{"compound": "Mg2ZrTiO6", "space_group": "#123", "method": "DFT (PBEsol)", "formation energy [eV/atom]": -2.57}
{"compound": "LuPd5Ge2", "space_group": "#71", "method": "PET-OMat-S (machine-learned potential)", "formation energy [eV/atom]": -0.63}
{"compound": "Ni2PdCuIn2", "space_group": "P-6m2", "method": "HSE06 hybrid DFT", "formation energy [eV/atom]": -0.13}
{"compound": "PdRu6", "space_group": "#166", "method": "r2SCAN meta-GGA", "formation energy [eV/atom]": 0.13}
{"compound": "NaRuFeP2", "space_group": "C2", "method": "DFT (PBEsol)", "remark": "doubtful: it relaxed to a cell whose proportions differ from the given one's by over 8%", "formation energy [eV/atom]": -0.59}
{"compound": "InSb", "method": "PET-MAD-S 1.6 (machine-learned potential)", "formation energy [eV/atom]": -0.24, "observed": "formation enthalpy -30.5 kJ/mol (298.15 K)"}
{"compound": "Y2Co3RuGe4", "space_group": "#115", "method": "SCAN", "remark": "doubtful: it includes the strain energy of another functional's geometry", "formation energy [eV/atom]": -0.69}
{"compound": "In3Ga2BSb6", "space_group": "#156", "method": "AM05", "remark": "doubtful: it includes the strain energy of another functional's geometry", "formation energy [eV/atom]": 0.10}